Q: What does r2SCAN give for tetragonal Ru2IrNi2Al5 [No. 99] (+3% uniaxial strain along [100])?
A: The electron-phonon coupling constant λ is 0.294 and the electrons' mean free path at 300 K is 11.87 nm.

Q: What does r2SCAN give for orthorhombic TiNb2Mo3 [No. 38]?
A: The electron-phonon coupling constant λ is 0.639 and the electrons' mean free path at 300 K is 4.960 nm.

Task: estimate the r2SCAN result for orthorhombic TiMoSi2 [No. 31] (remark: doubtful).
Answer: electron-phonon coupling constant λ 0.284 and electrons' mean free path at 300 K 6.761 nm

Task: estimate the PBEsol result for cubic Mo6RhAl [No. 200].
Answer: electron-phonon coupling constant λ 0.833 and electrons' mean free path at 300 K 1.883 nm